{"formula": "MoSSe", "case": "two-dimensional crystal, bilayer, parallel stacking, S over Mo", "xc": "PBE+D3(BJ)", "binding energy of the two layers [J/m²]": 0.535}